At the r2SCAN+rVV10 level, the etch step (*O)SiF3 + HF(g) + H2O(g) → *OH + H2O(g) + SiF4(g) (HF breaking the last Si-O back bond, with H2O as the proton's relay; once the site has reacted with 2 HF) on a-SiO2, surface OH number density = 4.1 per nm² (bonded neighbors of one Si in the initial state: F (1.56 Å), F (1.57 Å), F (1.57 Å), O (1.60 Å), lateral cell area 1.45 nm²) (remark: one patch of a glass that a learned potential made; one site of one small amorphous model; the saddle covers only a later part of the step; the saddle covers only part of the step; the surface is metastable, as it has a lower form) shows a q_Bader(Si, reacting atom) at the TS of 3.40 e and a q_Bader(F, reacting atom) at the TS of -0.84 e.